DFT results

CeNi<sub>2</sub>P<sub>2</sub> (100) surface (space group I4/mmm), film 3.9 angstroms in thickness by r²SCAN (remark: doubtful: it includes the strain energy of another functional's geometry) → surface energy 1.48 J/m²